Calculated properties

Crystal  Symmetry  Functional  Compression modulus [GPa]
Rb(H2SO4)(HSO4)  P21/c  r2SCAN  16
delafossite CuRhO2  -  r2SCAN  184
La2Pd3P4  P-4m2  r2SCAN  117
ScRhZn4  F-43m  r2SCAN  133
La2RuAl3  P63/mmc  r2SCAN  83
NbNiGe  Pnma  r2SCAN  204
LaFeC2  Cc  r2SCAN  137
SrGe6N8  Imm2  r2SCAN  119
CoGaGe  F-43m  r2SCAN  142
Ba3FeN3  P63/m  r2SCAN  38
TaMo5  Cmmm  r2SCAN  262
ScZr3O  Pm-3m  r2SCAN  120
Cu2InF6  Pnnm  r2SCAN  38
PtIn2  Fm-3m  r2SCAN  108
Fe2MnGe  Fm-3m  r2SCAN  134
Al2CrCl8  Pca21  r2SCAN+U+rVV10  12